crystal	space group	case	method	remark	surface energy [J/m²]
PdGaF6	P-1	(010) facet, 11.2 Å thick	hybrid DFT (HSE06)	doubtful: it includes the strain energy of another functional's geometry	0.17
BaAu2InBi	I-4m2	(100) facet, 7.0 Å thick	DFT-PBEsol	-	0.65